First-principles data

Be26Si3P16 (space group C222); DFT-r2SCAN; net spin moment: 0.00 μB/atom